First-principles data

matlockite-type strontium fluoride chloride in P4/nmm was studied in DFT (r2SCAN), where its CBM effective mass equals 0.56 m₀.
LiSc(CO3)2 in R-3 was studied in DFT (r2SCAN), where its CBM effective mass equals 2.30 m₀.
Within r2SCAN+rVV10, Cs4Zr3Se14 in C2/c is found to have a CBM effective mass of 1.50 m₀.
C8H15Cl3HgN2 in Cc was studied in r2SCAN+rVV10, where its CBM effective mass equals 2.70 m₀.
Within r2SCAN+U, Cs2GaCrF6 in Fm-3m is found to have a CBM effective mass of 9.90 m₀.
Within r2SCAN+rVV10, pentahydrite (MgSO4·5H2O) is found to have a CBM effective mass of 0.52 m₀.
Within r2SCAN+rVV10, K2PbZrS4 in P2/m is found to have a CBM effective mass of 0.77 m₀.
C8H19AlCl2N2 in P21 was studied in r2SCAN+rVV10, where its CBM effective mass equals 1.10 m₀.
Within r2SCAN+rVV10, (C10H6)(C8H4N2) in P-1 is found to have a CBM effective mass of 5.40 m₀.
Within HSE06+SOC, BiInS in C2/m is found to have a CBM effective mass of 0.14 m₀.
Within DFT (r2SCAN), Na2LiBO3 in C2 is found to have a CBM effective mass of 0.53 m₀.
Li5Hf2F13 in C2/m was studied in DFT (r2SCAN), where its CBM effective mass equals 4.80 m₀.
Within DFT (r2SCAN), Ba4Zn3F14 in P-62m is found to have a CBM effective mass of 0.60 m₀.
Ce2BiCuS5 in Pnma was studied in DFT (r2SCAN), where its CBM effective mass equals 10.00 m₀.
Cd(SH)Cl in Pmn21 was studied in DFT (r2SCAN), where its CBM effective mass equals 0.33 m₀.
Within r2SCAN+U+rVV10, CrN6H18I7 in C2/m is found to have a CBM effective mass of 4.00 m₀.